We ran r2SCAN+rVV10 on BF₃ on partially silylated alpha-cristobalite SiO₂(101) with 2.4 OSiMe3 and 2.4 OH per nm² (intact molecule, surface coverage 0.61 nm^-2) (remark: not checked against measurements; distant slab atoms move, so it may depend on the cell's size; one of several forms of this termination) and found that its electronic adsorption energy ΔE_ads, exothermic negative is -0.64 eV. When the gas-phase dissociative ionization e⁻ + SbMe2(SMe) → SbMe2⁺ + SMe + 2 e⁻ is calculated with CCSD(T)//ωB97X-D3(BJ) (remark: not checked against measurements), the 0 K thermochemical threshold energy is 10.03 eV.